| Crystal | Symmetry | Functional | Shear modulus μ [GPa] | Young's modulus E [GPa] | Poisson's ratio ν | Density [g/cc] | Incompressibility K [GPa] | Universal anisotropy index A^U | observed |
|---|---|---|---|---|---|---|---|---|---|
| BaSrO₂ | P4/mmm | r2SCAN | 45.6 | 116 | 0.27 | 5.51 | 82.9 | 0.04 | - |
| Sr₂MgPt₄Zn₃ | P4̄m2 | r2SCAN | 31.3 | 84.5 | 0.35 | 9.88 | 92.6 | 0.23 | - |
| Cu₂Au₅In | I4/mmm | r2SCAN | 27.5 | 77.5 | 0.41 | 15.4 | 142 | 0.62 | - |
| LaNi4P3 | P4/mmm | r2SCAN | 36.4 | 100 | 0.37 | 6.63 | 131 | 0.62 | - |
| Sr2MgAu3Ge4 | P-4m2 | r2SCAN | 28.1 | 74.8 | 0.33 | 8.26 | 72.4 | 0.19 | - |
| Ba₂Au₃Zn₄Ge | P4̄m2 | r2SCAN | 15.8 | 43.9 | 0.39 | 8.87 | 64.2 | 0.76 | - |
| SrPdF₆ | R3̄ | r2SCAN | 8.6 | 22.6 | 0.31 | 4.21 | 19.0 | 24 | - |
| Ca₂Ga₃Al₂ | C2/m | r2SCAN | 36.2 | 88.6 | 0.22 | 3.88 | 51.8 | 0.41 | - |
| Rb2AuH | Cmcm | r²SCAN+rVV10 | 8.0 | 20.5 | 0.27 | 4.81 | 15.0 | 0.43 | - |
| BaMgSbF | P4/nmm | r²SCAN+rVV10 | 26.8 | 66.9 | 0.25 | 4.90 | 43.1 | 0.81 | - |
| LaMg2Ga4 | Immm | r2SCAN | 37.2 | 92.9 | 0.25 | 5.06 | 60.6 | 0.56 | - |
| Ti₂Co₃Zn | P4/mmm | r2SCAN | 87.5 | 222 | 0.27 | 7.36 | 158 | 0.25 | - |
| Li₄P₂S₆ | P3̄m1 | r2SCAN | 27.1 | 65.6 | 0.21 | 2.21 | 36.5 | 0.48 | - |
| Sr₂ZrNbO₆ | Fm3̄m | r2SCAN | 88.3 | 227 | 0.29 | 5.52 | 177 | 0.67 | - |
| NbMnAs | P6̄2m | r2SCAN | 80.4 | 205 | 0.27 | 8.14 | 150 | 0.18 | - |
| Pt7BiSb2 | I4/mmm | r2SCAN | 30.9 | 87.5 | 0.42 | 16.1 | 172 | 4.8 | - |
| swedenborgite NaBe₄SbO₇ | - | r2SCAN | 127 | 313 | 0.24 | 4.29 | 199 | 0.04 | density 4.29 g/cm³ (swedenborgite) |
| Mg₂Pt₉Au | P4/mmm | r2SCAN | 70.3 | 190 | 0.35 | 18 | 216 | 0.37 | - |
| SrCuScSe2S | Cmcm | r2SCAN | 38.1 | 94.9 | 0.25 | 4.95 | 62.3 | 0.25 | - |
| Sr₂LaSb₂ | P3̄m1 | r²SCAN+rVV10 | 17.0 | 44.4 | 0.30 | 4.96 | 36.9 | 2.1 | - |
| Zn8Ga2Al | C2/m | r2SCAN | 25.6 | 68.7 | 0.34 | 6.72 | 65.8 | 3.5 | - |
| Mg₁₄ZnMnO₁₆ | Pmmm | r²SCAN+U | 124 | 298 | 0.20 | 3.93 | 168 | 0.18 | - |
| Ba₄Ag₃Sn | Pmm2 | r2SCAN | 12.0 | 30.9 | 0.29 | 5.49 | 24.3 | 0.14 | - |
| Ni₅O₈ | Imm2 | r²SCAN+U | 54.0 | 145 | 0.34 | 5.34 | 151 | 1.1 | - |
| C₆H₆Cl₂FeN₂S₂ | C2/c | r²SCAN+rVV10 | 6.9 | 18.6 | 0.34 | 2.11 | 18.7 | 5.0 | - |
| Sc₄SiAsTe₂ | P2/m | r2SCAN | 49.8 | 123 | 0.23 | 4.85 | 75.8 | 0.40 | - |
| Sc3TaN4 | Cmmm | r2SCAN | 188 | 450 | 0.20 | 7.01 | 248 | 0.02 | - |
| TaNb₂Al₂ | P4/mbm | r2SCAN | 114 | 280 | 0.23 | 8.24 | 173 | 0.13 | - |
| Ag₃Zn | P6₃/mmc | r2SCAN | 23.4 | 65.3 | 0.40 | 9.81 | 105 | 1.1 | - |
| Gd2Cu2Cd | P4/mbm | r2SCAN | 26.9 | 71.6 | 0.33 | 8.56 | 70.3 | 0.98 | - |
| Ce(CO₃)F | P6̄2c | r²SCAN+U | 47.8 | 125 | 0.31 | 5.09 | 110 | 0.70 | density 5.02 g/cm³ (bastnäsite) |
| Sc₆C₂SeS₃ | C2/m | r2SCAN | 80.4 | 195 | 0.21 | 3.92 | 112 | 0.10 | - |